At the vdW-DF2 level, NbRh3B in Pm-3m shows a density of states N(E) averaged over approximately E$_{F}$ ± 0.2 eV of 1.510 states/eV per atom. According to PBEsol, CoPt$_{3}$Ni$_{2}$V$_{3}$ in No. 44 has a density of states N(E) averaged over approximately E$_{F}$ ± 0.2 eV of 1.450 states/eV per atom.